crystal, symmetry, theory, shear modulus μ [GPa], tensile modulus [GPa], Poisson ratio, ρ [g/cc], hydrostatic bulk modulus [GPa], Ranganathan–Ostoja-Starzewski anisotropy index
Ba5TeSe4, Immm, r2SCAN+rVV10, 22.3, 56.2, 0.26, 5.01, 38.5, 1.2
C₅H₈BrCuF₂NO₂, "P2₁/m, No. 11", r2SCAN+rVV10, 7.5, 20.6, 0.36, 2.38, 23.3, 19
CaLa₈Rh₄, "C2/m, No. 12", r²SCAN, 12.5, 33.1, 0.33, 5.82, 31.0, 0.61
Cr₂GeN, "R3̄m, No. 166", r²SCAN, 74.5, 189, 0.27, 6.63, 136, 0.05
CaLa₂Ag₃, "P4/mmm, No. 123", r²SCAN, 18.0, 47.9, 0.33, 6.61, 46.8, 0.42
NiCoP4O12, C2/c, r2SCAN+U, 41.7, 105, 0.26, 3.41, 69.8, 0.63
Mn₃Ta₂O₈, "I4₁/a, No. 88", r2SCAN+U, 46.9, 126, 0.35, 6.96, 136, 0.40
ZrRhIrIn, I-4m2, r²SCAN, 86.8, 227, 0.31, 12.2, 197, 0.37
ZrNiSb, "Pnma, No. 62", r²SCAN, 59.0, 156, 0.32, 8.45, 145, 0.32
Ca8AuSb5, I-4, r2SCAN+rVV10, 23.6, 59.6, 0.26, 4.52, 41.7, 0.39
Y₂Mg₁₇, "R3̄m, No. 166", r²SCAN, 31.1, 74.7, 0.20, 2.16, 41.2, 0.05
ordered AgInTe₀.₅S₁.₅, "C2, No. 5", r2SCAN+rVV10, 13.3, 37.0, 0.39, 5.29, 54.9, 1.1